Calculated properties

zero-bias MIM junction of FE Hf<sub>0.5</sub>Zr<sub>0.5</sub>O<sub>2</sub>(001) (Pca2_1) with Ir(110) on both sides, 8 cation planes thick, ordered alloy, fcc Ir strained to fit the film, abrupt single-domain model, polarization counted from cubic fluorite, polarized from bottom to top, with one O moved from the film's outermost layer into the electrode at the bottom interface, one per 79 Å², neutral cell, planes counted from the interface that the polarization points away from
functional: r2SCAN+rVV10
remark: not checked against measurements
out-of-plane polar cation-anion offset in cation plane 2: 0.30 Å
out-of-plane polar cation-anion offset in cation plane 3: 0.31 Å
out-of-plane polar cation-anion offset in cation plane 4: 0.31 Å
out-of-plane polar cation-anion offset in cation plane 5: 0.31 Å
out-of-plane polar cation-anion offset in cation plane 6: 0.32 Å
out-of-plane polar cation-anion offset in cation plane 7: 0.33 Å

amorphous SiO2 with 4.1 OH per nm², reaction O-H* + Ru(EtCp)(NC4H4) → O-Ru(EtCp)* + pyrrole (Ru(EtCp)(NC4H4) = (ethylcyclopentadienyl)(pyrrolyl)ruthenium) at a full inhibitor layer of acetic acid (bound by AcOH + OH* → C2H3O2* + H2O; 3.4 per nm²), less one molecule per cell,, 1.45 nm² cell, gas at 10 Pa
functional: transition-state theory on ωB97M-V//r2SCAN+rVV10
remark: not checked against measurements; one patch of a glass that a learned potential made; the slab has a lower form; with estimated vibrations
log10 of the net rate per site in s⁻¹, ignoring competing reactions (150 °C): -8.5
log10 of the net rate per site in s⁻¹, ignoring competing reactions (250 °C): -7.3
log10 of the net rate per site in s⁻¹, ignoring competing reactions (350 °C): -6.4

bare Ru(0001), C atom (in C4H4S; bonded to H and 2 C, and to Ru of the surface; one of 2 alike) of reacted thiophene (rearranged), coverage 0.99 per nm²
functional: RPBE ΔSCF on r2SCAN+rVV10 geometries
remark: not checked against measurements; other products may be lower
core-level C 1s binding-energy shift (relative to C bonded to H and 2 C in gaseous thiophene, after adding the adsorbate-free surface's work function): -1.35 eV

amorphous In-Ga-Zn-O (In:Ga:Zn = 2:1:2), O atom (bonded to 1 In, 1 Ga and 2 Zn; 2.79 Å from the defect) at interstitial H (charge -1; as H on metal; nearest metals Zn at 1.5 Å, Zn at 1.9 Å, Zn at 2.3 Å, In at 2.7 Å and Zn at 3.3 Å)
functional: LAK on r2SCAN geometries
remark: such values missed their lab check; a learned potential made the glass; usually not the lowest form at this charge; includes a lasting rearrangement of the glass
quadrupole coupling C_Q of ¹⁷O: -2.72 MHz

one N atom replacing one O atom in a-In<sub>2</sub>O<sub>3</sub>, E<sub>F</sub> = E<sub>C</sub>, relative to ½N<sub>2</sub> and ½O<sub>2</sub>, O site with In neighbors at 2.12, 2.13, 2.26 and 2.36 Å in the pristine host
functional: HSE06 (relaxed in HSE06)
remark: a learned potential made the glass; not checked against measurements, and a related check on crystals missed; one site in one model
formation energy (charge +1): 5.19 eV
formation energy (charge -1): 4.19 eV

AlH<sub>2</sub>Br/W(110) adsorption system
functional: RPBE//rev-vdW-DF2
remark: the same calculation in rev-vdW-DF2 missed its lab check; some starts fell apart, so it may be short-lived
adsorption energy (negative if bound): -2.91 eV
formation energy (against Al(s), HBr(g) and H2(g)): -3.12 eV

amorphous Si3N4 with 4.3 NH2 and 4.3 NH per nm², HfCl4 adsorbed on a full inhibitor layer of 1,2,4-triazole (bound by triazole + NH2* → C2H2N3* + NH3; 3.4 per nm²), 1.16 nm² cell
functional: ωB97M-V//r2SCAN+rVV10
remark: not checked against measurements; one patch of a glass that a learned potential made; the slab has a lower form
molecular adsorption energy (negative if bound): -1.81 eV

amorphous In-Ga-Zn-O (In:Ga:Zn = 5:1:6), In atom (neighbours O at 2.05, 2.14, 2.26 and 2.33 Å; nearest metal Zn at 2.76 Å; 2.83 Å from the defect) with the most spin in its sphere at an O vacancy holding one H (charge 0; as H on metal; the missing O was bonded to 3 In and 1 Zn; nearest metals Zn at 1.9 Å, In at 2.5 Å, Zn at 2.6 Å, In at 2.6 Å and In at 2.8 Å)
functional: LAK on r2SCAN geometries
remark: a learned potential made the glass; the structure isn't a minimum in HSE06; it may ionize in a larger cell; this form is never the stable one in HSE06
net s spin on the atom (in its PAW sphere): 0.104 electrons
net p spin on the atom (in its PAW sphere): 0.047 electrons
net d spin on the atom (in its PAW sphere): 0.002 electrons

polar orthorhombic (Pca2_1) ZrO<sub>2</sub>, Al on 3.12% of cation sites, Ga on 3.12% of cation sites, compensating O vacancies on 1.56% of O sites, 0 GPa, Zr<sub>30</sub>AlGaO<sub>63</sub> quasirandom supercell, single configuration
functional: r2SCAN+rVV10
density: 5.920 g/cm³
effective polar phonon frequency: 278 cm-1

a 2-atom Ru cluster on bare TaC(100), unreacted with the surface
functional: RPBE
remark: the same calculation in r2SCAN+rVV10 missed its lab check
energy of the heaped or upright form less the flat-lying form: 3.06 eV

GeSi<sub>3</sub> [P-4m2], Mn incorporated on the Ge sublattice, alloy with ordered site occupancies
functional: HSE06
remark: less sure for a partly filled d or f shell; a charge may not be stable; this method missed its lab check
transition level above valence band (+1/0): 0.06 eV
transition level below conduction band (+1/0): 0.87 eV

Si<sub>2</sub>H<sub>6</sub>* → 2 SiH<sub>3</sub>* on Cl-precovered Mo(110) (5.3 Cl/nm²), surface cell area 1.12 nm²
functional: RPBE//rev-vdW-DF2
remark: not checked against measurements; an adsorbate has partly split; it may split as it lands; the layer rearranges into a higher form than its reference, and a lower one may exist
reaction energy (each species adsorbed separately): -0.73 eV

reaction AlH2(hfac)* → AlH2* + hfac* on Al-terminated θ-CuAl2(001), hfac: hexafluoroacetylacetonate
functional: harmonic transition-state theory on optB88-vdW//rev-vdW-DF2
remark: the same calculation in rev-vdW-DF2 missed its lab check on barriers; the surface itself rearranges; DFT didn't follow the whole path
log10 of the backward rate constant in s⁻¹ (300 °C, per site at unit coverages): 3.8

B-Y co-doped wurtzite AlN with 12.5% B and 12.5% Y on the cation sites, 0 GPa, Al<sub>36</sub>B<sub>6</sub>Y<sub>6</sub>N<sub>48</sub> quasirandom supercell, single configuration
functional: r2SCAN+rVV10
density: 3.587 g/cm³
effective polar phonon frequency (perpendicular to c): 584 cm-1
effective polar phonon frequency (along c): 550 cm-1

amorphous In-Ga-Zn-O (In:Ga:Zn = 1:3:6), O atom (bonded to 4 Zn; 3.27 Å from the defect) at an O vacancy (charge +2; the missing O was bonded to 1 In, 2 Ga and 1 Zn; nearest metals Zn at 2.3 Å, In at 2.6 Å, Ga at 2.8 Å, Ga at 2.9 Å and Ga at 3.1 Å)
functional: HSE06 on r2SCAN geometries
remark: such values missed their lab check; a learned potential made the glass; the sign means little, as η is near 1
quadrupole coupling C_Q of ¹⁷O: -1.51 MHz

electron-impact fragmentation of Si(SiH<sub>3</sub>)Cl<sub>3</sub> gas into the cation Si(SiH<sub>3</sub>)Cl<sub>2</sub>⁺ and the atomic anion Cl⁻
functional: ωB97M-V//ωB97X-D3(BJ)
remark: not checked against measurements
thermochemical threshold energy at 0 K: 8.22 eV